amorphous InGaZnO4 (a-InGaZnO4), O atom (bonded to 1 In, 1 Ga and 1 Zn; 2.79 Å from the defect) at an O vacancy holding two H (charge +2; as one H on metal and a hydroxyl; the missing O was bonded to 3 In and 1 Zn; nearest metals Zn at 1.7 Å, In at 2.2 Å, In at 2.3 Å, In at 2.5 Å and Zn at 3.0 Å) by DFT (r2SCAN) (remark: such values missed their lab check; a learned potential made the glass) -> ¹⁷O quadrupolar coupling constant C_Q 3.80 MHz, EFG tensor asymmetry 0.89